Calculations on AlCu (P4/mmm, tetragonal) (+1% biaxial strain in the (110) plane) with PET-OMAD-S (machine-learned potential) (remark: doubtful: it relaxed to a cell whose proportions differ from the given one's by over 8%) yield a lowest Γ-point phonon frequency excluding acoustic modes (imaginary reported as negative) of 205.5 cm-1.
With EAM (force field), we obtain for hexagonal close-packed palladium (+1% biaxial strain in the (10-10) plane) a lowest Γ-point phonon frequency excluding acoustic modes (imaginary reported as negative) of 74.63 cm-1.
Calculations on Ge2SeTe (P4/mmm) with MACE-MPA-0 (machine-learned potential) yield a lowest Γ-point phonon frequency excluding acoustic modes (imaginary reported as negative) of -110.6 cm-1.
Calculations on arsenolite (arsenic(III) oxide) (Fd-3m, cubic) with CHGNet 0.3.0+D3(BJ) (machine-learned potential) yield a lowest Γ-point phonon frequency excluding acoustic modes (imaginary reported as negative) of -51.41 cm-1.
With PET-OMat-S (machine-learned potential), we obtain for ZrTa (P-3m1, trigonal) a lowest Γ-point phonon frequency excluding acoustic modes (imaginary reported as negative) of -72.93 cm-1.
Calculations on alpha-lithium aluminum oxide (+1% biaxial strain in the (0001) plane) with SevenNet-0 (machine-learned potential) yield a lowest Γ-point phonon frequency excluding acoustic modes (imaginary reported as negative) of 219.7 cm-1.
Calculations on Ge5OSe4 (I4/mmm, tetragonal) with SevenNet-l3i5 (machine-learned potential) yield a lowest Γ-point phonon frequency excluding acoustic modes (imaginary reported as negative) of -210.9 cm-1.
Calculations on CdZnS2 (P3m1) with DFT-PBE yield a lowest Γ-point phonon frequency excluding acoustic modes (imaginary reported as negative) of 53.08 cm-1 and a mean electronic dielectric constant ε∞ of 6.034.
With DFT (LDA), we obtain for Na2MgCd (P63/mmc, hexagonal) (+4.5% uniaxial strain along [1-100]) a lowest Γ-point phonon frequency excluding acoustic modes (imaginary reported as negative) of 38.47 cm-1.
With SevenNet-0 (machine-learned potential), we obtain for PtPdNi2 (I4/mmm, tetragonal) a lowest Γ-point phonon frequency excluding acoustic modes (imaginary reported as negative) of 108.4 cm-1.
With DFT-PBE, we obtain for 2H-YCuO2 (P63/mmc) a lowest Γ-point phonon frequency excluding acoustic modes (imaginary reported as negative) of 38.35 cm-1, a mean electronic dielectric constant ε∞ of 4.869, a long-wavelength refractive index n∞ averaged over polarisation directions of 2.207 and an optical anisotropy Δn (ne − no) of -0.123.
With DFT-PBE, we obtain for 2H-gold a lowest Γ-point phonon frequency excluding acoustic modes (imaginary reported as negative) of 34.46 cm-1.
Calculations on B11 ZrAg (P4/nmm, tetragonal) with rev-vdW-DF2 yield a lowest Γ-point phonon frequency excluding acoustic modes (imaginary reported as negative) of 126.8 cm-1.
Calculations on platinum disulfide (P-3m1, trigonal) (-0.8% biaxial strain in the (0001) plane) with GFN1-xTB (tight binding) yield a lowest Γ-point phonon frequency excluding acoustic modes (imaginary reported as negative) of -280.6 cm-1.
With SevenNet-0 (machine-learned potential), we obtain for BaRhAgIn2 (I4mm, tetragonal) (remark: doubtful: it relaxed to a cell whose proportions differ from the given one's by over 8%) a lowest Γ-point phonon frequency excluding acoustic modes (imaginary reported as negative) of 50.37 cm-1.
Calculations on Sn2STe (P4/mmm, tetragonal) with DFT-PBE yield a lowest Γ-point phonon frequency excluding acoustic modes (imaginary reported as negative) of -118.9 cm-1.